Computed values

Within rev-vdW-DF2, the band of the O-H stretch of OH bonded to Hf and Si (one mode per cell) at the reacting site after the step Hf-O-H* + Ti(OMe)4 → Hf-O-Ti(OMe)3* + MeOH (earlier: HfCl4 binds at O-H and loses Cl as HCl, then H2O replaces the grafted group's Cl with OH, releasing HCl (three times)) on alpha-cristobalite SiO$_{2}$ (101) surface carrying 4.9 × 10¹⁴ single silanols/cm² (supercell cross-section 1.6 nm²) (remark: not checked against measurements; the product may have lower forms) is found to have an IR intensity per cell with the field normal to the surface of 0.4 km/mol.